At the optB86b-vdW level, 2L MoSe2 (3R, AbA/BcB) (P_⊥ = 2 GPa, sites bottom → top, anions uppercase) (remark: not checked against measurements; sensitive to the choice of valence shells) shows an interlayer distance between facing atomic planes of 2.955 angstrom.
According to RPBE//rev-vdW-DF2, the decomposition step of surface-bound cyclic C(CH2CH3)(O)CHCHCHCH to cyclic C(CH2CH3)(O)CHCCHCH plus adsorbed H on Ir(211) (remark: not checked against measurements) has a reaction energy relative to isolated adsorbed species, without coadsorbate interactions of 0.49 eV.
According to ωB97M-V//ωB97X-D3(BJ), the MoOBr + Br⁺ + 2e⁻ channel in the electron ionization of gas-phase MoOBr2 (remark: not checked against measurements) has a 0 K thermochemical threshold energy of 15.44 eV.
At the harmonic transition-state theory on RPBE//rev-vdW-DF2 level, cleavage of hydrogen from surface-bound H2O, with OH and H both staying adsorbed, on Mo3Si(110) terminated by silicon shows a log10 of the forward rate constant in s⁻¹ at 200 °C of 4.3, a log10 of the forward rate constant in s⁻¹ at 300 °C of 5.7, a log10 of the forward rate constant in s⁻¹ at 400 °C of 6.7, a log10 of the backward rate constant in site⁻¹ s⁻¹ at 300 °C and unit coverages of 2.6 and a log10 of the reaction probability per gas-surface collision at 300 °C of -8.6.
According to DD-PBE0 on HSE06 geometries, F on C's site in 4H-SiC (space group P63mc) (4H polytype, charge 0, spin 1/2, on the quasi-cubic site of C, about Cs symmetry, nucleus: F with 1 Si at 1.65 Å, part of the defect, 2.27 Å from the atom with the most spin) has a ¹⁹F isotropic hfc constant of 155 MHz, a ¹⁹F axial hyperfine parameter (A∥ − a_iso)/2 of 15.6 MHz and a site spin magnetisation (Voronoi-cell integration) of 0.019 electrons.
At the a collision-limit estimate on PBE0-D3(BJ) with Lindemann falloff level, the gas-phase reaction WOCl → WO + Cl (remark: not checked against measurements; spin-orbit coupling is treated only roughly; a ground state's spin is unsure) shows a log10(k_max / s⁻¹) at 300 °C in 100 Pa N2, with k_max an upper bound on the rate constant of -32.1.
According to optB88-vdW//rev-vdW-DF2, cleavage of chlorine from surface-bound SiCl2CH3, with SiClCH3 and Cl both staying adsorbed, on CoSi2(111) terminated by silicon (remark: the same calculation in rev-vdW-DF2 missed its lab check) has a forward activation barrier from the adsorbed reactant of 0.26 eV.
According to HSE06 (relaxed in HSE06), an O vacancy in amorphous Ga2O3 (180-atom sample no. 3) (remark: a learned potential made the glass; not checked against measurements; the RPA puts such levels lower in energy) has a depth of the thermodynamic transition level ε(+2/0) below the CBM, using the most stable site for each charge of 0.32 eV.
At the ωB97X-D3(BJ) level, gaseous As(CF3)⁺ (doublet, rearranged, cation of: (trifluoromethyl)arsenic) shows an interatomic distance d(As-C) of 1.963 angstrom.
According to r2SCAN+rVV10, the etch step (*Ge)SiCl3 → *GeCl + SiCl2(g) (SiCl2 leaving; once the site has reacted with 2 Cl2) on dimerized Si0.5Ge0.5(100)-(2×1) with all dimer atoms singly capped by chlorine (at the Si that starts bonded to Cl at 2.07, Cl at 2.07, Cl at 2.08, Cl at 2.69 and Ge at 2.55 Å, whose 2.07 Å bond breaks, whose 2.55 Å bond breaks, 1.22 nm² cell) (remark: includes the strain of a crowded layer; one random arrangement of the alloy) has a zero-point correction to the activation barrier of -0.03 eV.
According to HSE06 hybrid DFT, interstitial H near the interface of Si4O5N2 on Si(001) (4.3 Å into the amorphous Si4O5N2 from interface 1, bonded to 1 N at charge +1, bonded to 1 Si at charge -1) (remark: one site in one model; this method missed its lab check) has an effective U for charge state 0 of -2.18 eV.
According to r2SCAN+rVV10 on rev-vdW-DF2 geometries, an ordered monolayer of the carboxylic acid C7H6O2 (R-COOH → RCOO* + H*, R = phenyl, H* on a surface anion) on clean TiO2 anatase (101) (packing density 2.58 molecules/nm², 1 per supercell) (remark: not checked against measurements) has a monolayer formation energy per molecule from the uncoated substrate and the vapor (negative values favorable) of -1.75 eV.
According to HSE06 on r2SCAN geometries, an O atom (bonded to 2 Ga and 1 Zn; 3.72 Å from the defect) (the lower in coupling of 2 such) at interstitial H (charge +1; as a hydroxyl; nearest metals Zn at 2.4 Å, Zn at 2.6 Å, Zn at 2.9 Å, In at 2.9 Å and In at 3.4 Å) in a-In–Ga–Zn–O with cation ratio In:Ga:Zn = 1:1:2 (remark: such values missed their lab check; a learned potential made the glass) has a ¹⁷O quadrupolar coupling constant C_Q of 4.15 MHz.
At the DD-PBE0 on r2SCAN+rVV10 geometries level, rutile TiO2 with 1 In for Ti and 1 F for O in 8 formula units (lowest arrangement found, stress-free, space group Cm) (remark: not checked against measurements) shows a calculated band gap of 3.46 eV.
According to ωB97M-V//ωB97X-D3(BJ), gaseous Si(iPr)4 (name: tetraisopropylsilane) has a C 2p contribution to the orbital from which the electron is removed in vertical ionisation of 60 %, a H 1s contribution to the orbital from which the electron is removed in vertical ionisation of 20 %, a Si 3p contribution to the orbital from which the electron is removed in vertical ionisation of 16 % and an RMS radius of the orbital vacated by vertical ionization of 2.4 angstrom.
At the r2SCAN+rVV10 level, Ca/Nb co-doped tetragonal ZrO2 (P42/nmc) with 3.12% Ca and 6.25% Nb on the cation sites (fully relaxed, single Zr29Nb2CaO64 SQS) (remark: not checked against measurements) shows a calculated band gap (counting any defect levels) of 3.88 eV.